Calculated properties

Compound; System; Theory; Remark; ΔE relative to AbBcBbA BcCaCcB stacking [meV per unit cell]; Vertical separation between the closest atomic planes of neighboring layers [Å]; ΔV (top vacuum − bottom vacuum) [mV]; Interlayer shear frequency ωS in the rigid-layer model [1/cm]; out-of-plane rigid-layer mode frequency [1/cm]
a bilayer of MoSiGeN4 (N-Ge-N-Mo-N-Si-N from the bottom) on MoSi2N4 in AbBcBbA CaAbAaC stacking; sites lettered from the bottom, anions in capitals, strained to a common lattice; rev-vdW-DF2; not checked against measurements; 4.66; 2.961; 484.7; 15.9; 30.6